First-principles data

* SrAg₂SiSe₄ (space group I222): an optimally tuned hybrid (PBE-based) optimally tuned short-range exact-exchange fraction 34.0 %, position variance ⟨r²⟩ − ⟨r⟩² of the tuning Wannier function 2.37 Å²